ordered Zr0.5Ti0.5Se2 (space group P2/m), Li_{Ti} defect, 1-in-4 replacement by optB88-vdW (remark: doubtful: it includes the strain energy of another functional's geometry) => energy of substitution 2.81 eV
Y-Ir-Zn compound YIrZn (space group P31m), Sc_{Y} defect, 1-in-9 replacement by r²SCAN => energy of substitution 0.10 eV
Sc2Ru12P7 (scandium ruthenium phosphide) (space group P-6), Se_{P} defect (7-fold site), 1-in-14 replacement by BLYP (remark: doubtful: it includes the strain energy of another functional's geometry) => energy of substitution 1.96 eV
hexagonal WSi2, Mg_{W} defect, 1-in-9 replacement by HSE (remark: doubtful: it includes the strain energy of another functional's geometry) => energy of substitution 2.72 eV
rhombohedral BaCN2, Pb_{Ba} defect, 1-in-12 replacement by AM05 (remark: doubtful: it includes the strain energy of another functional's geometry) => energy of substitution 3.74 eV
Ti-Mo compound TiMo2 (space group I4/mmm), Zr_{Ti} defect, 1-in-9 replacement by HSE (remark: doubtful: it includes the strain energy of another functional's geometry) => energy of substitution 0.43 eV
Cr-Co-Ga compound CrCo2Ga (space group Fm-3m), Ge_{Ga} defect, 1-in-8 replacement by BEEF-vdW => energy of substitution -0.13 eV
Mo3SnS6Se2 (space group P3m1), Al_{Sn} defect, 1-in-4 replacement by HSE (remark: doubtful: it includes the strain energy of another functional's geometry) => energy of substitution -2.08 eV
Ni-Au compound Ni3Au4 (space group I4/mmm), Pd_{Au} defect (13-fold site), 1-in-20 replacement by GGA-PBEsol => energy of substitution -0.17 eV
Au-Cu compound Au3Cu (space group Pm-3m), Ni_{Au} defect, 1-in-24 replacement by GGA-PBEsol => energy of substitution 0.15 eV
rhombohedral GeTe, Ag_{Ge} defect, 1-in-16 replacement by r²SCAN => energy of substitution 0.02 eV
Ga3AlN4 (space group R3m), As substituting for N (site 4 of 4), 1 in 16 by vdW-DF-cx (remark: doubtful: it includes the strain energy of another functional's geometry) => energy of substitution 4.84 eV